Calculations on BaFeSbO₆ in P312 (ferromagnetic (0001) planes stacked antiferromagnetically) with r2SCAN yield a magnetization M of 0.00 μB/atom.